Calculated properties

We ran r2SCAN+rVV10 with HSE06 band edges on Cu (001) on an YVO$_{4}$ (100) (zircon type) substrate and found that its electron barrier is 0.34 eV.
When the R-3m YOF (0001)/Im-3m Ta (100) interface is calculated with r2SCAN+rVV10 (remark: this method missed its lab check), the electronic permittivity of the film along the normal is 3.11.
When CuPd (110) on an In$_{2}$O$_{3}$ (0001) (corundum structure) substrate is calculated with r2SCAN+rVV10, the spacing is 1.85 Å.
We ran r2SCAN with HSE06 band edges on a film of BePd on AlGaN$_{2}$ (000-1) (remark: this method failed its lab check) and found that its electron barrier is 1.90 eV and its hole barrier is 2.28 eV.
When Fm-3m Ir(100) on P63mc ZnO(11-20) is calculated with r2SCAN+rVV10 with HSE06 band edges (remark: this method failed a lab check: a barrier's change between two metals on one substrate), the electron barrier is 0.12 eV and the hole barrier is 2.40 eV. Experiment gives Ir on ZnO a Schottky barrier for electrons of 0.69 eV ((000-1) face, O-polar, ideality factor 1.58, I-V).
We ran r2SCAN+rVV10 with HSE06 band edges on F-43m AlSb (100) covered by Pnma YCuS$_{2}$ (100) and found that its valence offset (film less substrate) is -1.02 eV and its conduction offset (film less substrate) is 0.08 eV.
When Sn_Al, Sn_Ga or Sn_In at the In$_{0.5}$Al$_{0.5}$P/In$_{0.5}$Ga$_{0.5}$P(001) interface (incorporated dose: 1.55x10^14 at/cm2) is calculated with r2SCAN meta-GGA, the segregation energy (from the interior of In0.5Ga0.5P) is 0.03 eV, the segregation energy (from the interior of In0.5Al0.5P) is 0.00 eV and the partition energy (inside In0.5Al0.5P less inside In0.5Ga0.5P) is 0.03 eV.
We ran r2SCAN+rVV10 on P21/c Sr2B2O5(101) on P42/nmc HfO2(100) and found that its work of separation is 1.68 J/m², its shortest distance across is 2.17 Å and its interface dipole is -4.11 eV.
When interfacial Al_Si in the graded model of SiO$_{2}$ on Si(001) (incorporated dose: 1.69x10^14 at/cm2) is calculated with r2SCAN meta-GGA (remark: energies inside the insulator are largely the cost of charging the slab; an idealized interface; this method failed its lab check), the energy relative to the main interface site (in place of Si, in the interior of Si) is 0.90 eV, the energy relative to the main interface site (in place of Si, in the sixth atomic layer of Si) is 0.90 eV, the energy relative to the main interface site (in place of Si, in the third atomic layer of Si) is 0.76 eV, the energy relative to the main interface site (in place of Si, in the first atomic layer of Si) is 0.00 eV and the energy relative to the main interface site (in place of Si, in the interior of SiO2) is 1.95 eV.
When P3$_{1}$21 Te (10-10) covered by C2/c Ta$_{2}$O$_{5}$ (100) is calculated with r2SCAN+rVV10 with HSE06 band edges, the valence offset (film less substrate) is -3.85 eV and the conduction offset (film less substrate) is 0.42 eV.
We ran r2SCAN+rVV10 with HSE06 band edges on AgMg (110) on a HfO$_{2}$ (−111) (baddeleyite structure) substrate and found that its electron barrier is 1.51 eV.
We ran a dielectric-dependent hybrid+SOC on the junction between LaScO$_{3}$ and BaTiO$_{3}$ (substrate: GdScO$_{3}$(001)) (remark: this method failed a lab check: barrier for electrons) and found that its electron barrier from the first layer into the second is -2.858 eV.
We ran r2SCAN with hybrid band edges on a-Nb$_{0.7}$Ta$_{0.3}$O$_{2.5}$ deposited on 1L-WS$_{2}$ (remark: a learned potential made the glass; this method failed its lab check) and found that its electron barrier is 0.046 eV and its hole barrier is 3.114 eV.
We ran r2SCAN+rVV10 on Fd-3m Ge(100) on Fm-3m AgCl(100) and found that its work of separation is 1.23 J/m², its shortest distance across is 2.54 Å and its interface dipole is -0.69 eV.
When a crystalline W/a-HfSiO$_{4}$ stack, with 4.5 O/nm² at the interface is calculated with r2SCAN meta-GGA (remark: a learned potential made the glass), the work function of the parted electrode is 5.061 eV and the unrelaxed work of separation is 1.439 J/m².
When Pca21 HfO2(100) on Fm-3m Cu(100) is calculated with r2SCAN+rVV10 (remark: an idealized interface; this method failed its lab check), the inverse interface capacitance with relaxed ions is 0.7 m²/F and the added equivalent oxide thickness with relaxed ions is 0.2 Å.
When a film of Gd$_{3}$Si$_{5}$ on InGaAs$_{2}$ (001) is calculated with r2SCAN with HSE06 band edges (remark: this method failed a lab check: a barrier's change between two contacts on one III–V crystal; this method failed a lab check: a barrier's change between two nitrides or other such compounds on Si or Ge; 4f levels left out), the electron barrier is -0.06 eV and the hole barrier is 0.58 eV.
When a film of Hf$_{3}$Si$_{2}$ on InP (001) is calculated with r2SCAN meta-GGA, the interface energy is 0.10 J/m².
We ran r2SCAN+rVV10 with HSE06 band edges on Pmn2$_{1}$ Ag$_{3}$PS$_{4}$ (010) covered by I-42d CuGaSe$_{2}$ (101) and found that its valence offset (film less substrate) is 0.59 eV and its conduction offset (film less substrate) is -0.34 eV.
We ran r2SCAN+rVV10 on the Pm-3m YAg (110)/F-43m InSb (110) interface (remark: this method failed a lab check: work of separation) and found that its work of separation is 1.62 J/m².
We ran r2SCAN with HSE06 band edges on Lu on amorphous HfSiO4 (remark: a learned potential made the glass; doubtful) and found that its hole barrier is 5.03 eV.
When Pm-3m BaZrO$_{3}$ (100) covered by P-6m2 InSe (0001) is calculated with r2SCAN+rVV10 with HSE06 band edges, the valence offset (film less substrate) is 0.64 eV and the conduction offset (film less substrate) is -2.93 eV.
When a film of Au$_{2}$Ga on Ge (110) is calculated with r2SCAN meta-GGA, the interface energy is 0.36 J/m².
When a film of Ga on GaP (110) is calculated with r2SCAN meta-GGA, the interface energy is 0.82 J/m².